{"formula": "O vacancy close to the Si(001)/HfSiO4 interface", "case": "7.1 Å into the amorphous HfSiO4 from interface 1, the upper (001) face of Si against HfSiO4, total charge 0, reaction: the O vacancy + H2 → 2 H on its cations", "xc": "HSE06 + transition-state theory with a kT/h prefactor", "remark": "one path at one site in one model; not checked against measurements", "log10 of the forward rate constant (s⁻¹) from the ZPE-corrected barrier at 125 °C": 4.7, "log10 of the forward rate constant (s⁻¹) from the ZPE-corrected barrier at 400 °C": 8.3, "log10 k_−1 (k_−1 in s⁻¹, reverse step, ZPE-corrected) at 125 °C": -1.1, "log10 k_−1 (k_−1 in s⁻¹, reverse step, ZPE-corrected) at 400 °C": 4.9}
{"formula": "an N dangling bond (backed by two Ga and one Al) near the interface of Si3N4 on the polar faces of Al0.25Ga0.75N", "case": "0.8 Å into the Al0.25Ga0.75N from interface 2, the N face, (000-1), of Al0.25Ga0.75N against Si3N4, total charge 0, reaction: N-H → bare N + H on a nearby anion", "xc": "HISS + transition-state theory with a kT/h prefactor", "remark": "one path at one site in one model; not checked against measurements", "log10 of the forward rate constant (s⁻¹) from the ZPE-corrected barrier at 125 °C": -12.2, "log10 of the forward rate constant (s⁻¹) from the ZPE-corrected barrier at 400 °C": -1.7, "log10 k_−1 (k_−1 in s⁻¹, reverse step, ZPE-corrected) at 125 °C": -0.3, "log10 k_−1 (k_−1 in s⁻¹, reverse step, ZPE-corrected) at 400 °C": 5.3}
{"formula": "an O vacancy near the interface of HfO2/SiO2 on Si0.75Ge0.25(001) strained to Si", "case": "1.2 Å into the amorphous SiO2 from interface 1, the upper (001) face of Si0.75Ge0.25 against SiO2, total charge 0, reaction: Si-Si + HF → Si-F + H-Si", "xc": "HSE06 + transition-state theory with a kT/h prefactor", "remark": "one path at one site in one model; may include a change elsewhere in the stack; not checked against measurements", "log10 of the forward rate constant (s⁻¹) from the ZPE-corrected barrier at 125 °C": 2.1, "log10 of the forward rate constant (s⁻¹) from the ZPE-corrected barrier at 400 °C": 6.8, "log10 k_−1 (k_−1 in s⁻¹, reverse step, ZPE-corrected) at 125 °C": -29.0, "log10 k_−1 (k_−1 in s⁻¹, reverse step, ZPE-corrected) at 400 °C": -11.7}
{"formula": "a regular Si-Si bond near the interface of SiO2 on relaxed Si0.5Ge0.5(001)", "case": "0.7 Å into the Si0.5Ge0.5 from interface 2, total charge 0, reaction: Si-Si + HF → Si-F + H-Si", "xc": "r2SCAN + transition-state theory with a kT/h prefactor", "remark": "one path at one site in one model; not checked against measurements", "log10 of the forward rate constant (s⁻¹) from the ZPE-corrected barrier at 125 °C": -4.0, "log10 of the forward rate constant (s⁻¹) from the ZPE-corrected barrier at 400 °C": 3.2, "log10 k_−1 (k_−1 in s⁻¹, reverse step, ZPE-corrected) at 125 °C": -7.7, "log10 k_−1 (k_−1 in s⁻¹, reverse step, ZPE-corrected) at 400 °C": 0.9}
{"formula": "a regular Hf-O bond near the interface of orthorhombic HfO2(100) on amorphous SiO2", "case": "0.6 Å into the orthorhombic HfO2 from interface 1, total charge 0, reaction: Hf-O + H2 → Hf-H + H-O", "xc": "RPBE + transition-state theory with a kT/h prefactor", "remark": "one path at one site in one model; not checked against measurements", "log10 of the forward rate constant (s⁻¹) from the ZPE-corrected barrier at 125 °C": -10.1, "log10 of the forward rate constant (s⁻¹) from the ZPE-corrected barrier at 400 °C": -0.5, "log10 k_−1 (k_−1 in s⁻¹, reverse step, ZPE-corrected) at 125 °C": 4.0, "log10 k_−1 (k_−1 in s⁻¹, reverse step, ZPE-corrected) at 400 °C": 7.9}
{"formula": "SiO2 on strained Si0.75Ge0.25(110), lattice-matched in-plane to Si", "case": "Si dangling bond (backed by three Si, a centre of the Pb family) near the interface, 0.7 Å into the Si0.75Ge0.25 from interface 2, total charge 0, reaction: Si• + HF → Si-F + H", "xc": "RPBE + transition-state theory with a kT/h prefactor", "remark": "one path at one site in one model; the released atom ends up bonded, not free; not checked against measurements", "log10 of the forward rate constant (s⁻¹) from the ZPE-corrected barrier at 125 °C": 5.6, "log10 of the forward rate constant (s⁻¹) from the ZPE-corrected barrier at 400 °C": 8.8, "log10 k_−1 (k_−1 in s⁻¹, reverse step, ZPE-corrected) at 125 °C": -0.4, "log10 k_−1 (k_−1 in s⁻¹, reverse step, ZPE-corrected) at 400 °C": 5.3}
{"formula": "Si(001)/SiO2 system", "case": "Si dangling bond (backed by three Si, a centre of the Pb family) near the interface, 0.9 Å into the Si from interface 1, total charge 0, reaction: Si-Cl + H2O → Si-OH + HCl", "xc": "r2SCAN + transition-state theory with a kT/h prefactor", "remark": "one path at one site in one model; not checked against measurements", "log10 of the forward rate constant (s⁻¹) from the ZPE-corrected barrier at 125 °C": -5.0, "log10 of the forward rate constant (s⁻¹) from the ZPE-corrected barrier at 400 °C": 2.6}
{"formula": "unsaturated bond on a Si atom bonded to three other Si atoms, close to the interface of HfO2 on Si(001)", "case": "0.7 Å into the Si from interface 2, the lower (001) face of Si against HfO2, total charge 0, reaction: Si-H + NH3 → Si-NH2 + H2", "xc": "r2SCAN+rVV10 + transition-state theory with a kT/h prefactor", "remark": "one path at one site in one model; an end point may not be fully relaxed; more than one step, with one saddle converged; not checked against measurements", "log10 of the forward rate constant (s⁻¹) from the ZPE-corrected barrier at 125 °C": -0.9, "log10 of the forward rate constant (s⁻¹) from the ZPE-corrected barrier at 400 °C": 5.0}